Calculated properties

* MoO2(NH)Cl2* dissociation to MoO2Cl2* + NH* on β-Mo2N(001) (Mo/N termination): r2SCAN+rVV10//rev-vdW-DF2 (remark: this method puts whole depositions too far uphill) reaction energy for separately adsorbed reactants and products -1.46 eV
* amorphous indium gallium zinc oxide with an atomic ratio of In:Ga:Zn = 1:4:1, Ga atom (bonded to 5 O at 1.85 to 2.04 Å), undefected host, quenched structure no. 2: r2SCAN with semicore states (remark: such values missed their lab check; a learned potential made the glass) C_Q (e²qQ/h) of ⁷¹Ga -9.5 MHz